Computed values

compound & system & theory & remark & vertical defect level above the valence band edge of amorphous In$_2$O$_3$, charge state -1 to -2 [eV] & relaxation energy after the vertical transition from charge -1 to -2 [eV] & configuration-coordinate difference ΔQ between the -1 and -2 charge states [amu^½ Å] \\
\hline
interstitial O near the interface of amorphous HfO2 on amorphous In2O3 & 0.3 Å into the amorphous HfO2 from interface 2, bonded to 1 Hf + 2 O at charge +2, bonded to 3 Hf at charge -2 & hybrid DFT (HSE06) & one site in one model; a metastable level; includes a wider rearrangement of the stack; not converged with the cell's size; its depth differs with its charge; this method missed its lab check & 3.12 & 1.67 & 5.6 \\